DFT results

With PBEsol ΔSCF on r²SCAN+rVV10 geometries, we obtain for a C atom (bonded to 2 H, N and C; C-N 1.46 Å, C-C 1.51 Å; one of 2 alike) of intact adsorbed NEt3 on Ru(0001) with one hcp-bound O atom per four top-layer Ru atoms (2×2 periodicity) (at a coverage of 0.99/nm²) (remark: not checked against measurements) a core-level C 1s binding-energy shift (relative to C bonded to 2 H, N and C in gaseous NEt3, after adding the adsorbate-free surface's work function) of -0.43 eV. Calculations on a C atom (in C3H10AlN; bonded to 3 H and N; one of 3 alike) of reacted AlH3(NMe3) (split into C3H11AlN (on Ni and Si) and H (on Si)) on bare (010) surface of NiSi (space group Pnma, b < a and b < c) (at a coverage of 0.89/nm²) with RPBE ΔSCF on r²SCAN+rVV10 geometries (remark: not checked against measurements; the thin slab distorts; the surface is metastable, as it has a lower form; other products may be lower; the hole is probably overscreened in this small cell) yield a core-level C 1s binding-energy shift (relative to C bonded to 3 H and N in gaseous AlH3(NMe3), after adding the adsorbate-free surface's work function) of -0.59 eV. Calculations on a C atom (in C6H6N; bonded to H and 2 C, and to W of the surface; C-C 1.46 to 1.47 Å, C-surface W 2.18 Å; one of 3 alike) of the adsorbed product of the step aniline → NHPh* + H* (aniline dissociates at a bond to H) on clean W(110) (at a coverage of 0.88/nm²) with RPBE ΔSCF on r²SCAN+rVV10 geometries (remark: not checked against measurements; the product may have lower forms) yield a core-level C 1s binding-energy shift (relative to C bonded to H and 2 C in gaseous aniline, 1.39 and 1.40 Å from its heavy neighbours, after adding the adsorbate-free surface's work function) of -1.13 eV. Calculations on a carbon-for-nitrogen substitution in beta-trisilicon tetranitride (charge +1, on the N site with 3 Si at 1.73 Å, atom: C with 1 N at 1.73 Å and 3 Si at 1.90 Å, part of the defect) with PBEsol ΔSCF on r²SCAN geometries (remark: such values missed their lab check) yield a core-level C 1s binding-energy shift (relative to C on Si's site at charge 0) of -4.25 eV.